DFT results

hybrid DFT (HSE06) predicts that Ga7TcSi8O28 [P2] has a calculated band-gap energy of 2.60 eV.
an optimally tuned hybrid with spin-orbit coupling gives K3ZnH5 [I4/mcm, tetragonal] a calculated band-gap energy of 6.68 eV.
DD-RSH-CAM with spin-orbit coupling gives Ba2PdH4 [Pnma] a calculated band-gap energy of 2.21 eV.
hybrid DFT (HSE06) predicts that Al8CO4N4 [P63mc, hexagonal] has a calculated band-gap energy of 0.00 eV.
DFT (r2SCAN) predicts that Rb3Mo10N15 [Amm2] has a calculated band-gap energy of 0.00 eV.
DFT (r2SCAN) gives UTaN3 [Pnma] a calculated band-gap energy of 0.00 eV.
HSE06+D3 predicts that LaTiO2N [P212121, orthorhombic] has a calculated band-gap energy of 2.65 eV.
hybrid DFT (HSE06) gives ThW2SiC [Cmcm, orthorhombic] a calculated band-gap energy of 0.00 eV.